{"formula": "wurtzite GaN", "sg": "P63mc", "case": "B on Ga's site next to Ca on Ga's site, charge 0, spin 1/2, about Cs symmetry", "xc": "HSE06 hybrid DFT", "net spin on all the B atoms [electrons]": 0.00, "net spin on all the Ca atoms [electrons]": 0.00, "net spin on all the Ga atoms [electrons]": -0.01, "net spin on all the N atoms [electrons]": 1.02}
{"formula": "(2×1)-reconstructed Si(100) surface with each dimer atom capped by a single H", "case": "band of the bend of CH bonded to two C and Ru (the 4th highest in wavenumber of 5 such; 4 modes per cell) at the reacting site after the step Si-H* + Ru(EtCp)(dmpd) → Si-Ru(EtCp)* + Hdmpd (dmpd = 2,4-dimethylpentadienyl), cell area 1.2 nm²", "xc": "DFT (PBEsol)", "remark": "not checked against measurements; the product may have lower forms", "infrared intensity (per cell, field normal to the surface) [km/mol]": 4.2}
{"formula": "H interstitial in amorphous Sn-Zn-O (Sn:Zn = 1:1)", "case": "structure 5, 155 atoms per cell", "xc": "HISS", "remark": "a learned potential made the glass; not checked against measurements", "transition level below conduction band (+1/-1, between each charge's most stable site, counting only the hydride at -1) [eV]": -0.65, "transition level below conduction band (+1/-1, between each charge's most stable site) [eV]": -0.40}
{"formula": "B2 RuAl", "case": "P_Ru defect", "xc": "RPBE", "remark": "not checked against measurements", "lowest principal value of the elastic dipole (positive if it expands the crystal) [eV]": 2.4, "middle principal value of the elastic dipole (positive if it expands the crystal) [eV]": 2.4, "highest principal value of the elastic dipole (positive if it expands the crystal) [eV]": 4.5}
{"formula": "amorphous SiO2 with 2.1 OSiMe3 and 2.1 OH per nm²", "case": "surface C atom (bonded to 3 H, and to C of the adsorbate; 1.7 Å above the adsorbate-free surface's top heavy atom) beside reacted butanal (turned into C5H11O (with CH3 from the slab, on Si)), coverage 0.69 per nm²", "xc": "HSE06 ΔSCF on r2SCAN+rVV10 geometries", "remark": "its lab check passed, but had no case like this; one small patch, and a learned potential made the glass; the surface is metastable, as it has a lower form; other products may be lower", "core-level C 1s binding energy (from the vacuum level of the adsorbate-free surface, calibrated to one measured line) [eV]": 289.64}
{"formula": "the aqueous cleavage of the Si-Si bond of Si(SiH3)F2-SiH3 (a cluster model of silicon) by F⁻", "case": "2 further explicit waters, etchant at 1 mol/L, associative path", "xc": "DLPNO-CCSD(T)/CBS//B3LYP-D4 plus ωB97M-V/SMD solvation", "remark": "this method missed its lab check", "Gibbs energy of the product complex relative to the separated reactants (25 °C) [kJ/mol]": -137.9}
{"formula": "the aqueous equilibrium [Bi(C2H3N3)(H2O)7]³⁺ + C2H3N3 ⇌ [Bi(C2H3N3)2(H2O)6]³⁺ + H2O", "case": "ligand, in any protonation state: 1,2,4-triazole", "xc": "ωB97M-V/SMD//B3LYP-D4 with 12 explicit outer waters", "remark": "this method missed its lab check; the method's mean absolute error on like measurements is 2.5 log units", "log10 of the binding constant at 25 °C": 1.5, "standard Gibbs energy of reaction at 25 °C [kJ/mol]": -8.5}
{"formula": "hydroxylated α-Al2O3(0001) slab carrying 15.3 bridging OH groups per square nanometre", "case": "reaction O-H* + WCl6 → O-WCl5* + HCl (first ligand exchange), 1.37 nm² supercell", "xc": "r2SCAN+rVV10", "remark": "other bonds change too", "zero-point correction to the reaction energy (from the separated reactants to the separated products) [eV]": -0.15}